DFT results

We ran M05-2X on ferroelectric LiNbO3 (space group R3c) and found that its calculated widest gap near the Fermi level is 8.520 eV and its calculated gap between filled and empty levels is 8.520 eV. As measured, it has an optical gap of 3.8 eV (single crystal, onset of fundamental absorption, approximate).
We ran vdW-DF3-opt1 on LaScC (space group Pmmn) and found that its density of states within about 0.2 eV of the Fermi level is 1.075 states/eV per atom.
When Pt5InGe (space group P4/mmm) is calculated with DFT (r2SCAN), the density of states within about 0.4 eV of the Fermi level is 0.426 states/eV per atom.
We ran hybrid DFT (HSE06) on a neutral missing indium atom (VIn) in trigonal In$_{3}$AgY$_{3}$Ge$_{2}$ (space group P31m) (27-atom simulation cell, with respect to the elemental phases) (remark: doubtful: it includes the strain energy of another functional's geometry) and found that its formation energy is 0.85 eV.
When the (100) tetragonal NiCo$_{3}$Mn$_{4}$ surface (space group I4/mmm) (slab thickness = 8.0 Å) is calculated with DFT (PBEsol), the density of states within about 0.2 eV of the Fermi level is 1.203 states/eV per atom, the spin polarisation near the Fermi level is 29.53 % and the largest spin moment on one atom is 3.388 μB.
We ran PBEsol+DMFT on La3RhPt2In3 (space group P31m) and found that its largest lasting moment of a d shell in the paramagnet is 0.052 μB and its largest instantaneous moment of a d shell is 1.151 μB.
We ran r2SCAN+SOC on neutral iridium on the indium site (IrIn) in hexagonal InIrHf (space group P$\bar{6}$2m) (27-atom simulation cell, with respect to the elemental phases) (remark: doubtful: it includes the strain energy of another functional's geometry) and found that its formation energy is 0.85 eV.
When a neutral missing nickel atom (VNi) (12-fold site) in orthorhombic dinickel silicide (Ni$_{2}$Si) (space group Pmmn) (Si-rich environment, 36 atoms per supercell) is calculated with hybrid DFT (HSE06) (remark: doubtful: it includes the strain energy of another functional's geometry), the formation energy is 0.27 eV.